Simulation summary

1. Mo12PtSi3 in Pmmm: DFT (r2SCAN) average Mo Bader charge 0.28 e, average Pt Bader charge -1.44 e, average Si Bader charge -0.63 e
2. Zr6RhZn5 in Immm: DFT (r2SCAN) average Zr Bader charge 1.21 e, average Rh Bader charge -1.97 e, average Zn Bader charge -1.06 e
3. ZnSb2O6 in P-31m: DFT (r2SCAN) average Zn Bader charge 1.46 e, average Sb Bader charge 3.05 e, average O Bader charge -1.26 e
4. P2I2O9 in Cc: DFT (r2SCAN) average P Bader charge 3.87 e, average I Bader charge 2.29 e, average O Bader charge -1.37 e
5. BaPdNp2S4 in Cmcm: DFT (r2SCAN) average Ba Bader charge 1.46 e, average Pd Bader charge -0.12 e, average Np Bader charge 1.82 e, average S Bader charge -1.25 e
6. LaZnCl5 in C2/c: r2SCAN+rVV10 average La Bader charge 2.15 e, average Zn Bader charge 1.20 e, average Cl Bader charge -0.67 e
7. Y6PtAs2Se3 in C2/m: DFT (r2SCAN) average Y Bader charge 1.79 e, average Pt Bader charge -2.30 e, average As Bader charge -1.93 e, average Se Bader charge -1.52 e
8. Ba2BiSbO6 in R-3: DFT (r2SCAN) average Ba Bader charge 1.59 e, average Bi Bader charge 1.99 e, average Sb Bader charge 3.00 e, average O Bader charge -1.36 e